Computed values

crystal; system; theory; remark; calculated bandgap energy (counting any defect levels) [eV]
baddeleyite-type (P21/c) ZrO₂ with 6.25% of O sites left empty and no charge compensation of the vacancies; Zr₃₂O₆₀ supercell, zero stress; HSE06 hybrid DFT; not checked against measurements; 1.42